First-principles data

r2SCAN+rVV10 run on one Ni atom on free-standing single-layer h-BN with a tetravacancy (one N and its three neighbours) where O replaces each of the 6 rim atoms, where it lands, in a periodic sheet of 68 atoms finished: E_HOMO vs. vacuum level on the side with the atom = -3.24 eV, LUMO level, with the atom-side vacuum level as zero = -1.76 eV
B2GP-PLYP-D3(BJ)//ωB97X-D3(BJ) run on reaction InH(NH3)(g) + e⁻ → In(NH3)⁻(g, weakly bound fragment complex) + H(g) (remark: not checked against measurements) finished: reaction threshold energy from thermochemistry at 0 K = 2.37 eV
r²SCAN run on non-crystalline In–Ga–Zn oxide with [In]:[Ga]:[Zn] = 1:3:6, In atom (with a share of the trapped electrons; neighbours O at 2.18, 2.25, 2.32 and 2.45 Å; nearest metal Zn at 2.91 Å; 2.85 Å from the defect) at an O vacancy holding one H (charge -1; as H on metal; the missing O was bonded to 1 In, 1 Ga and 2 Zn; nearest metals Ga at 1.9 Å, Zn at 2.0 Å, Zn at 2.3 Å, In at 2.9 Å and Zn at 3.5 Å) (remark: not checked against measurements; a learned potential made the glass; it may ionize in a larger cell; metals trap two of the electrons, and in HSE06 such forms are almost never as stable as charge +1; without the cell's charged background, about 0.2 eV higher per unit of positive charge; with the core hole its sign may differ) finished: ΔEB(In 1s, initial state) with respect to the pristine-film In average = 0.04 eV, initial-state In 1s core-level shift (CLS) from the same atom's binding energy in the pristine structure = -0.24 eV
PBE0-D3(BJ)/SMD//B3LYP-D4 with no outer waters run on aqueous conversion of [In(HS)(H2O)5]²⁺ (distorted octahedral, singlet) to [In(HS)(H2O)6]²⁺ (pentagonal bipyramidal, singlet), balanced by liquid water; ligand, in any protonation state: sulfide (remark: not checked against measurements) finished: ΔG°(25 °C) = 21.4 kJ/mol
LAK on r2SCAN geometries run on non-crystalline In–Ga–Zn oxide with [In]:[Ga]:[Zn] = 3:2:1, H on metal at an O vacancy holding one H (charge -1; with two electrons trapped on metals) (remark: such values missed their lab check, which had only other elements; a learned potential made the glass; most sites may ionize in a larger cell; some sites include a lasting rearrangement of the glass; most sites are probably less stable than at charge +1) finished: ²H C_Q magnitude (mean of 6 sites) = 0.061 MHz, lowest absolute value of C_Q(²H) across 6 sites = 0.024 MHz, largest absolute ²H quadrupole coupling constant C_Q among 6 sites = 0.089 MHz, standard deviation (1σ) of the magnitude of the ²H quadrupolar coupling constant C_Q over 6 sites = 0.021 MHz
RPBE//r2SCAN+rVV10 run on NiCl2(10-14) plus one NiCl2 unit, reaction Ni(hfac)2* → Ni(hfac)2(g) at the added Ni atom (originally bonded to 4 Cl), 1.44 nm² cell (remark: not checked against measurements; a structure isn't fully relaxed; another spin state is close in energy; crowded by its periodic images) finished: etch product desorption energy = -1.21 eV
r2SCAN+rVV10 run on atomic O adsorbed on hydroxylated α-Al2O3(0001), with 15.3 bridging OH per nm², coverage 0.73 per nm² finished: surface deformation energy = 0.48 eV, interaction energy of adsorbate and substrate frozen in their adsorbed geometries = -1.64 eV, nonlocal correlation contribution to the adsorption energy (dispersion) = -0.10 eV, ΔE_ZPE on adsorption = 0.07 eV, top harmonic vibrational wavenumber of the adsorbate = 952 cm-1
HSE run on monoclinic ZrO2 [P21/c], F on O's site next to N on O's site, in its lowest form at each charge (remark: the pair may not be bound; the supercell may bias an open shell's anisotropy; its two charges lie on unlike sites or axes; not checked against measurements) finished: defect level E(+3/0) − Ev, hydrostatic strain with ΔV/V₀ = -1.5% = 1.640 eV, defect level E(+3/0) − Ev, hydrostatic strain with ΔV/V₀ = +1.5% = 1.679 eV, thermodynamic transition level ε(+3/0) relative to the valence band maximum under -2% biaxial strain in the (001) plane = 1.732 eV, thermodynamic transition level ε(+3/0) relative to the valence band maximum under +2% biaxial strain in the (001) plane = 1.661 eV, ε(+3/0) − E_VBM under [100] uniaxial stress at -1% strain = 1.673 eV, ε(+3/0) − E_VBM under [100] uniaxial stress at +1% strain = 1.637 eV